Calculations on a two-dimensional (2D) nanosheet of Br2 Pb1 with DFT-PBEsol yield an average in-plane Young's modulus Y_2D of 14.13 N/m.